Calculated properties

We ran DFT (r2SCAN) on cubic Ca4GaAl (space group F-43m) and found that its mean Bader charge (Ca) is 1.15 e, its mean Bader charge (Ga) is -2.77 e and its mean Bader charge (Al) is -1.52 e.

We ran r2SCAN+U on monoclinic CsCoCrF6 (space group C2/m) and found that its mean Bader charge (Cs) is 0.95 e, its mean Bader charge (Co) is 1.57 e, its mean Bader charge (Cr) is 2.07 e and its mean Bader charge (F) is -0.76 e.

We ran DFT (r2SCAN) on monoclinic Mg2Ir2Ge (space group C2/c) and found that its mean Bader charge (Mg) is 1.61 e, its mean Bader charge (Ir) is -1.73 e and its mean Bader charge (Ge) is 0.24 e.

When CaPtAu2Ga4 (space group R-3m) is calculated with DFT (r2SCAN), the mean Bader charge (Ca) is 1.46 e, the mean Bader charge (Pt) is -1.32 e, the mean Bader charge (Au) is -1.06 e and the mean Bader charge (Ga) is 0.49 e.

We ran DFT (r2SCAN) on cubic AgAlCr4Se8 (space group F-43m) and found that its mean Bader charge (Ag) is 0.34 e, its mean Bader charge (Al) is 2.19 e, its mean Bader charge (Cr) is 1.27 e and its mean Bader charge (Se) is -0.95 e.

When hexagonal NbPdGa (space group P63/mmc) is calculated with DFT (r2SCAN), the mean Bader charge (Nb) is 1.00 e, the mean Bader charge (Pd) is -0.97 e and the mean Bader charge (Ga) is -0.03 e.

We ran r2SCAN+U on Tl3MoF6 (space group R-3m) and found that its mean Bader charge (Tl) is 0.85 e, its mean Bader charge (Mo) is 2.14 e and its mean Bader charge (F) is -0.78 e.

When RaUSi2O8 (space group Cmcm) is calculated with DFT (r2SCAN), the mean Bader charge (Ra) is 1.74 e, the mean Bader charge (U) is 3.07 e, the mean Bader charge (Si) is 3.35 e and the mean Bader charge (O) is -1.44 e.

We ran DFT (r2SCAN) on tetragonal Ba2Pd3Sn4Ge (space group P-4m2) and found that its mean Bader charge (Ba) is 1.27 e, its mean Bader charge (Pd) is -0.85 e, its mean Bader charge (Sn) is 0.12 e and its mean Bader charge (Ge) is -0.47 e.

When orthorhombic LaAuAl4 (space group Cmcm) is calculated with DFT (r2SCAN), the mean Bader charge (La) is 1.22 e, the mean Bader charge (Au) is -3.53 e and the mean Bader charge (Al) is 0.58 e.

When monoclinic Y4PTeSe2 (space group P2/m) is calculated with r2SCAN+rVV10, the mean Bader charge (Y) is 1.71 e, the mean Bader charge (P) is -2.16 e, the mean Bader charge (Te) is -1.48 e and the mean Bader charge (Se) is -1.61 e.

When tetragonal Ag2PtIn (space group P4/mmm) is calculated with DFT (r2SCAN), the mean Bader charge (Ag) is 0.01 e, the mean Bader charge (Pt) is -0.78 e and the mean Bader charge (In) is 0.76 e.

We ran r2SCAN+U+rVV10 on Co(O2)F4 (space group P-1) and found that its mean Bader charge (Co) is 2.00 e, its mean Bader charge (O) is 0.20 e and its mean Bader charge (F) is -0.60 e.

We ran r2SCAN+U on trigonal GdAg2FeO4 (space group P-3m1) and found that its mean Bader charge (Ag) is 0.51 e, its mean Bader charge (Gd) is 2.07 e, its mean Bader charge (Fe) is 1.91 e and its mean Bader charge (O) is -1.25 e.

When C8H10ClNO3 (space group P-1) is calculated with r2SCAN+rVV10, the mean Bader charge (C) is 0.33 e, the mean Bader charge (H) is 0.32 e, the mean Bader charge (O) is -1.23 e, the mean Bader charge (N) is -1.37 e and the mean Bader charge (Cl) is -0.76 e.

We ran DFT (r2SCAN) on monoclinic Ta2V4C3P3 (space group C2/c) and found that its mean Bader charge (Ta) is 1.76 e, its mean Bader charge (V) is 1.37 e, its mean Bader charge (C) is -1.83 e and its mean Bader charge (P) is -1.17 e.